| compound | space group | system | method | E_vac − E_VBM [eV] |
|---|---|---|---|---|
| Cs2BaSn2S4 | C2/m | (010) surface, 6.2 Å film | HISS | 4.80 |